We ran r2SCAN+rVV10 on the band of the Si-N stretch of NH2 bonded to Si (mixed with the motion of the slab's own bonds; 7 modes per cell) at the reacting site before the step N-H* + HfI4 → N-HfI3* + HI on (0001) face of beta-Si3N4 carrying 6.0 NH2 sites and 6.0 NH sites per nm² (1.5 nm² cell) (remark: such values missed their lab check in r2SCAN+rVV10) and found that its ω_harm (intensity-weighted mean) is 834 1/cm and its harmonic freq. (deuterated, H → D) is 789 1/cm. We ran rev-vdW-DF2 on the band of the in-plane vibration of H bonded to three Mo (mixed with the up-and-down vibration of H bonded to three Mo; 2 modes per cell) at the reacting site after the step SiH4 → SiH3* + H* on clean Mo(110) (1.1 nm² cell) (remark: such values missed their lab check in r2SCAN+rVV10; the product may have lower forms) and found that its ω_harm (intensity-weighted mean) is 743 1/cm. We ran DFT (PBEsol) on the band of the Si-O stretch of OH bonded to Si (mixed with the bend of OH bonded to Si; motion of the slab's own bonds; 5 modes per cell) at the reacting site after the step Ta-O-H* + HfCl4 → Ta-O-HfCl3* + HCl (earlier: TaCl5 binds at O-H and loses Cl as HCl, then H2O replaces the grafted group's Cl with OH, releasing HCl (four times)) on hydroxylated α-cristobalite SiO2(101) (single silanols, 4.9 OH/nm²) (1.6 nm² cell) (remark: such values missed their lab check in r2SCAN+rVV10; the product may have lower forms) and found that its ω_harm (intensity-weighted mean) is 923 1/cm. When N_As–Ga_As in zinc-blende gallium monoarsenide in F-43m, cubic (charge -1, Cs symmetry, local vibrational mode: the highest of 3) is calculated with r2SCAN meta-GGA (remark: a nearby empty level may soften the modes too much; the cell may be too small), the harmonic vibrational wavenumber is 480 1/cm, the harmonic vibrational frequency (64-site supercell, single k-point) is 486 1/cm and the harmonic vibrational frequency with the defect's ¹⁴N replaced by ¹⁵N is 464 1/cm. We ran HSE06 at r2SCAN's lattice on Sc_Hf–N_O in o-hafnium(IV) oxide in Pca21, orthorhombic (charge +3, at a 3-fold site of O, C1 symmetry, local vibrational mode: the highest of 2) (remark: its lab check passed, but had no case like this) and found that its harmonic vibrational wavenumber is 1198 1/cm. When the band of the skeletal bend at N bonded to two C, Ir and Ti (mixed with the skeletal bend at Ti bonded to three Ir and three N; the lower in wavenumber of 2 such; 2 modes per cell) at the reacting site after the step Ti(NMe2)4 → Ti(NMe2)3* + NMe2* on bare Ir(111) (1.0 nm² cell) is calculated with rev-vdW-DF2 (remark: such values missed their lab check in r2SCAN+rVV10; the product may have lower forms), the ω_harm (intensity-weighted mean) is 455 1/cm. When the band of the umbrella of CH3 bonded to Al (2 modes per cell) at the reacting site before the step O-H* + O-AlMe2* → (O)2AlMe* + CH4 (earlier: AlMe3 monomer binds at O-H and loses Me as CH4) on InGaZnO4 (amorphous, surface OH: 6.9 nm⁻²) (1.2 nm² cell) is calculated with DFT (PBEsol) (remark: such values missed their lab check in r2SCAN+rVV10; one small patch, and a learned potential made the glass), the ω_harm (intensity-weighted mean) is 1135 1/cm. We ran rev-vdW-DF2 on the band of the umbrella of CH3 bonded to Si (one mode per cell) at the reacting site after the step SiHMe3 → SiMe3* + H* on clean Ru(0001) (1.0 nm² cell) (remark: such values missed their lab check in r2SCAN+rVV10; the product may have lower forms) and found that its ω_harm is 1211 1/cm. We ran rev-vdW-DF2 on the band of the symmetric Sn-Cl stretch of Cl bonded to Sn (mixed with the motion of the slab's own bonds; 2 modes per cell) at the reacting site after the step SnCl4(g) → SnCl3* + Cl* (at two bonded surface atoms (bare Si and bare Si)) on otherwise H-passivated (110) surface of Si (1.3 nm² cell) (remark: the product may have lower forms; less sure, as it couples to atoms that were held) and found that its ω_harm (intensity-weighted mean) is 334 1/cm. When Al on Ga's site next to interstitial Be in wurtzite GaN in P63mc (charge +2, Cs symmetry, local vibrational mode: the highest of 10 found about its light atoms) is calculated with RPBE at r2SCAN's lattice (remark: further local modes may be missing), the harmonic vibrational wavenumber is 854 1/cm. When the band of the Si-O stretch of OH bonded to Si (the lower in wavenumber of 2 such; 8 modes per cell) at the reacting site before the step O-H* + MoO2Cl2 → O-MoO2Cl* + HCl on 4H-SiC(0001) passivated with one OH group per surface silicon (1.0 nm² cell) is calculated with rev-vdW-DF2 (remark: an idealized termination), the ω_harm (intensity-weighted mean) is 820 1/cm.